DFT results

double perovskite MoMgBa₂O₆ (100), terminated by O over 2 Ba, from the bulk band edges | HSE | conduction band minimum below the vacuum level 1.43 eV
W₂InScO₈ (0001) in P-3m1, terminated by a half layer of In over O, from the bulk band edges | r2SCAN+U | conduction band minimum below the vacuum level 3.63 eV
CrSbSe3 in Pnma, (100) surface, ending in Sb over Se, Se, Cr and 2 Se, from the bulk band edges | r2SCAN+rVV10 | conduction band minimum below the vacuum level 3.12 eV
Rh₂SrO₄ (011) in Pmmn, terminated by a half layer of Rh over 2 O and Sr, from the bulk band edges | r²SCAN | conduction band minimum below the vacuum level 2.86 eV
Sb₂Te₂S (0001) in R-3m, terminated by Te over Sb, from the bulk band edges | HSE | conduction band minimum below the vacuum level 4.32 eV
VMgBiO₅ (10-1) in P2₁/c, terminated by a half layer of O over a half layer of O, O, BiMg, O, V, 2 O, V, O, BiMg, O, 2 O, 2 O and O, from the bulk band edges | HSE | conduction band minimum below the vacuum level 3.25 eV
BaMg2Ti2O7 in Imm2, (100) surface, ending in BaMg2Ti2O7 over BaMg2Ti2O7, from the bulk band edges | HSE | conduction band minimum below the vacuum level 1.90 eV
UP₂S₇ (113) in Fddd, terminated by a half layer of S over S, a half layer of S and PS, from the bulk band edges | r2SCAN+rVV10 | conduction band minimum below the vacuum level 5.67 eV
Ga₂SiSe (101) in I-42d, terminated by a half layer of Ga over Se, from the bulk band edges | HSE | conduction band minimum below the vacuum level 3.38 eV
CdHg₂MgSe₄ (102) in I-42m, terminated by CdHg2MgSe4 over CdHg2MgSe4, from the bulk band edges | HSE | conduction band minimum below the vacuum level 5.03 eV
GdLa₇O₁₂ (011) in I2₁2₁2₁, terminated by LaO₂ over O, 2 La, O, LaO₂ and Gd, from the bulk band edges | r²SCAN | conduction band minimum below the vacuum level 0.45 eV
Ba2AgTeO6 in I4/m, (112) surface, ending in O over O and O, from the bulk band edges | r²SCAN | conduction band minimum below the vacuum level 5.72 eV